First-principles data

rev-vdW-DF2//r2SCAN+rVV10 run on bare Ag(111) following fluorine adsorption, 10.4 × 10¹⁴ cm⁻² F added, reaction F(g) → F(surface), A = 0.86 nm² per surface cell (remark: r2SCAN+rVV10 missed its lab check; a rebuilt layer, which a real surface needn't reach) finished: mean reaction energy (from zero up to this coverage) = -3.45 eV
HSE06//r2SCAN+rVV10 run on GaN(0001) with 75% of the surface Ga atoms terminated by NH2 and 25% by NH3, after adsorption of 7.6 HCl/nm², reaction HCl(g) → HCl(surface, split or whole), A = 1.05 nm² per surface cell (remark: not checked against measurements; a rebuilt layer, which a real surface needn't reach; the polar slab has an unscreened field) finished: mean reaction energy (from zero up to this coverage) = -1.32 eV, mean reaction energy (from 5.7 per nm² up to this coverage) = -1.01 eV